compound, case, method, remark, reaction energy per molecule relative to the uncoated surface and gas-phase molecules (negative = favorable) [eV], "ΔE_rxn per unit area (vs uncoated surface + gas, negative if exothermic) [eV/nm²]"
bare Cu(100), "ordered monolayer of the phosphonic acid C8H19O3P (R-PO(OH)2 → RPO3H* + ½ H2, R = octyl), 5.26 molecules per nm², 2 per cell", rev-vdW-DF2, "not checked against measurements; a proton has passed between the heads, so the equation gives their average form", -2.29, -12.1